DFT results

platinum selenide (PtSe2) (Fd-3m) | GGA-PBEsol (remark: doubtful) | Tr(κL)/3 at room temperature: 27.80 W/mK | orientation-averaged phonon thermal conductivity at room temperature for isotopically pure material: 28.59 W/mK; vs measured: PtSe2 (P-3m1): thermal conductivity = 38.9 W/(m K) (in the basal plane, 42 nm thick flake, from Eg mode, optothermal Raman)
theta-Al2O3 (C2/m), under an applied pressure of 6 GPa | PET-OMAD-S (machine-learned potential) | Tr(κL)/3 at room temperature: 41.25 W/mK | orientation-averaged phonon thermal conductivity at room temperature for isotopically pure material: 41.34 W/mK; vs measured: Al2O3 (phase not stated) at ambient pressure: thermal conductivity = 30 W/(m K) (298 K, bulk)